First-principles data

reaction AlH<sub>3</sub>* + CuI* → AlH<sub>3</sub>I* + Cu* on the Al-terminated θ-CuAl<sub>2</sub>(001) surface by RPBE//rev-vdW-DF2 => activation energy E<sub>a</sub> (reference: reactants adsorbed separately) 0.58 eV
the aqueous cleavage of the Si-Ge bond of SiH(OH)2-GeH3 (a cluster model of SiGe) by water, 3 further explicit waters, in pure water, associative path by ωB97M-V/C-PCM//B3LYP-D4 (remark: this method missed its lab check; a lower path may exist; ωB97M-V's barriers for Ge and SiGe are far above those from measured etch rates) => ΔG‡ at 25 °C (maximum rise in G from the reactants or any prior minimum) 79.4 kJ mol⁻¹, log10 of the Eyring rate constant per bond (s⁻¹) in pure water at 25 °C -1.1